Computed values

We ran r²SCAN+rVV10 on WMo2Mn intermetallic (Imm2, #44) and found that its average DOS within approximately ±0.4 eV of the Fermi level is 0.931 states/eV per atom.
We ran DFT (PBEsol) on BaTeI (Immm, #71) (remark: doubtful) and found that its ε∞ (isotropic average) is 5.221 and its long-wavelength index of refraction (isotropic average) is 2.285.
When FeCr2S4 (C2/m) (-2.4% biaxial strain in the (001) plane, other dimensions held) is calculated with DFT (PBEsol), the average DOS within approximately ±0.2 eV of the Fermi level is 0.600 states/eV per atom, the strain energy per atom is 17.03 meV/atom and the half-trace of the in-plane stress tensor (compression negative) is -9.379 GPa.
We ran PET-OMat-S (machine-learned potential) on Ca2Ag intermetallic (I4/mcm, #140) and found that its V/N is 31 Å³ per atom.
We ran MACE-MPA-0+D3(BJ) (machine-learned potential) on ordered CsCd0.5Mg0.5IBr2 (I4/mmm, #139) and found that its enthalpy of formation is -1.6 eV/atom.
When Cs3Ga3SbAs2H3 (R3, #146) is calculated with PBE0-1/3, the calculated band gap is 2.7 eV.
We ran DFT (r2SCAN) on V4Pd intermetallic (I4/mmm, #139) (remark: without LO-TO splitting) and found that its highest phonon wavenumber at q = 0 (without LO–TO splitting) is 312 cm⁻¹.
When CuZnHgBSe4 (I-4, #82) (in the unit cell of CuZnHgBS4) is calculated with DFT (r2SCAN), the calculated band gap is 1.0 eV.
When ordered Ti0.5Hf0.5Ir (P4/mmm, #123) (in the unit cell of ScHfIr2) is calculated with hybrid DFT (HSE06), the calculated band gap is 0.0 eV.
We ran DFT-LDA on Ni2Cd3 (P-3m1) and found that its average DOS within approximately ±0.2 eV of the Fermi level is 0.541 states/eV per atom.
We ran DFT (r2SCAN) on the europium bismuth antimonide Eu2BiSb2 (Immm, #71) and found that its magnetic moment is 2.7 μ_B/atom.
When the rhodium silver antimonide Rh3Ag2Sb (P-3m1, #164) is calculated with optB86b-vdW, the average DOS within approximately ±0.2 eV of the Fermi level is 0.899 states/eV per atom.
When wurtzite-derived ZnSiN2 is calculated with hybrid DFT (HSE06), the calculated direct gap Eg,dir is 5.203 eV.
When Mo2PtNi intermetallic (Cmmm, #65) is calculated with DFT-LDA, the average DOS within approximately ±0.2 eV of the Fermi level is 0.890 states/eV per atom and the Fermi-surface average of vF is 3.532 10⁵ m/s.
We ran DFT (r2SCAN) on WSi3C4 (Amm2, #38) ((001) in-plane biaxial strain of -4.5%) (remark: without LO-TO splitting) and found that its highest phonon wavenumber at q = 0 (without LO–TO splitting) is 898 cm⁻¹.
When ZnHg5Se2Te4 (Cm, #8) (at 2 gigapascals) is calculated with PET-OMat-S+D3(BJ) (machine-learned potential) (remark: without LO-TO splitting), the highest phonon wavenumber at q = 0 (without LO–TO splitting) is 186 cm⁻¹.